Simulation summary

According to vdW-DF, ordered Zr0.4Ti0.6O (space group C2/m, #12) (remark: doubtful: it includes the strain energy of another functional's geometry) has an enthalpy of formation of -2.62 eV/atom.
According to optPBE-vdW, the (010) CsMgTe2Tl surface (space group C2/m, #12) (slab thickness = 9.4 Å) has an electron affinity χ of 2.61 eV.
According to HSE06, the (11-20) surface of Y2CuAl3 (space group P3m1) (6.6 Å film) has a workfunction of 3.91 eV.
At the PBEsol level, a substitutional Pb impurity at the Ag site in AgBrH3N (space group P21/m, #11) (1 out of 8) shows a theoretical widest band gap in the vicinity of the Fermi level of 1.790 eV and a theoretical energy gap between occupied and unoccupied states of 0.311 eV.